CaHg₂ (No. 191), neutral v_Hg center, 36-atom supercell, Hg-rich conditions by TM (remark: doubtful: it includes the strain energy of another functional's geometry) -> E_form 1.2 eV
In₇P₂Sb₅ (No. 1), neutral v_P center (site 1 of 2), relative to the pure elements, supercell of 28 atoms by PET-MAD-S 1.6 (machine-learned potential) -> E_form 2.4 eV